According to DFT-PBEsol, a Mg-on-Zn substitution (Mg_{Zn}) (next to 3 S and 1 Te) in Zn₃S₂Te (#160) (sublattice concentration 1/12) has a substitution energy of -1.21 eV.
According to DFT-r2SCAN, an Al-on-Ni substitution (Al_{Ni}) in Ti₂NiB₂ (#127) (sublattice concentration 1/8) has a substitution energy of 0.14 eV.
At the DFT-HSE06 level, an Ag-on-Na substitution (Ag_{Na}) in KNa₂BO₃ (#59) (sublattice concentration 1/8) (remark: doubtful: it includes the strain energy of another functional's geometry) shows a substitution energy of 2.79 eV.
At the r2SCAN+D3(BJ) level, Lu substituting for In (6-fold site) in In3Se4 (R-3m) (1 in 12) shows a substitution energy of -2.75 eV.
According to DFT-HSE06, a Hf-on-La substitution (Hf_{La}) in LaScZn₂ (#123) (sublattice concentration 1/8) (remark: doubtful: it includes the strain energy of another functional's geometry) has a substitution energy of 1.05 eV.
At the DFT-r2SCAN level, a B-on-C substitution (B_{C}) (next to 3 Ta and 3 Zr) in Zr₂Ta₂WC₅ (#12) (sublattice concentration 1/15) shows a substitution energy of 0.60 eV.
At the MACE-MPA-0 (machine-learned potential) level, an Al-on-Si substitution (Al_{Si}) in Mn₂Ni₃Si (#194) (sublattice concentration 1/6) shows a substitution energy of 0.37 eV.
According to DFT-PBEsol, a La-on-Ti substitution (La_{Ti}) in ilmenite-type nickel titanate (sublattice concentration 1/8) (remark: not the ground state) has a substitution energy of 1.70 eV.
At the DFT-r2SCAN level, Pt substituting for Ni (11-fold site) in MnNi5P (P4/mmm) (1 in 20) shows a substitution energy of -0.15 eV.
At the DFT (LDA) level, a Ge-on-C substitution (Ge_{C}) in ZnCN₂ (zinc cyanamide) (#5) (sublattice concentration 1/8) (remark: doubtful: it includes the strain energy of another functional's geometry) shows a substitution energy of 3.03 eV.
According to r2SCAN+D3(BJ), Hf substituting for Bi (site 2 of 3) in Bi3SbSe3Te3 (Cm) (1 in 9) has a substitution energy of -1.88 eV.
According to DFT-HSE06, a S-on-O substitution (S_{O}) (site 1 of 14) in La₂Si₂O₇ (lanthanum disilicate) (#1) (sublattice concentration 1/28) has a substitution energy of 3.37 eV.
At the DFT-PBEsol level, a Co-on-Rh substitution (Co_{Rh}) in InRhF₆ (#148) (sublattice concentration 1/4) shows a substitution energy of -1.01 eV.
At the PBEsol+D3(BJ) level, a Bi-on-As substitution (Bi_{As}) in GaAs (gallium arsenide) (#136) (sublattice concentration 1/16) (remark: doubtful: it includes the strain energy of another functional's geometry) shows a substitution energy of 0.99 eV.
According to DFT-r2SCAN, a Ni-on-Zn substitution (Ni_{Zn}) in Mg₂LaZn₃ (#191) (sublattice concentration 1/18) (remark: doubtful) has a substitution energy of 0.42 eV.
According to DFT-r2SCAN, Ti substituting for V in A15 V3As (Pm-3n) (1 in 24) has a substitution energy of 0.22 eV.
According to PET-OMat-S (machine-learned potential), a Cu-on-Zn substitution (Cu_{Zn}) (site 1 of 2) in ordered Cd₀.₇₅Zn₀.₂₅S (#156) (sublattice concentration 1/6) has a substitution energy of 1.59 eV.
At the DFT-r2SCAN level, a Cu-on-Ni substitution (Cu_{Ni}) (next to 1 Ge, 3 Ni, 6 Ru and 4 Si) in Ru₂Ni₅Ge₂Si₂ (#156) (sublattice concentration 1/15) (remark: doubtful) shows a substitution energy of 0.65 eV.
According to DFT-r2SCAN, a Rh-on-Ir substitution (Rh_{Ir}) in Ti₂CrIr (#225) (sublattice concentration 1/8) (remark: doubtful: it includes the strain energy of another functional's geometry) has a substitution energy of 0.71 eV.
At the DFT-PBEsol level, an O-on-N substitution (O_{N}) (site 1 of 2) in ScZr₅N₆ (#12) (sublattice concentration 1/18) shows a substitution energy of -1.54 eV.
At the DFT-HSE06 level, a Ca-on-Y substitution (Ca_{Y}) in YZn₆Ga₂ (#123) (sublattice concentration 1/4) (remark: doubtful) shows a substitution energy of 0.59 eV.
According to DFT-r2SCAN, a Ge-on-In substitution (Ge_{In}) (site 2 of 2) in In₄GaAlN₆ (#146) (sublattice concentration 1/8) has a substitution energy of 1.07 eV.
At the DFT-HSE06 level, Nb substituting for Hf in Sr2HfSnO6 (P21/c) (1 in 4) (remark: doubtful: it includes the strain energy of another functional's geometry) shows a substitution energy of 3.45 eV.
At the MACE-MPA-0 (machine-learned potential) level, a Pt-on-Au substitution (Pt_{Au}) in Au₂Sn₃ (#167) (sublattice concentration 1/12) shows a substitution energy of -0.97 eV.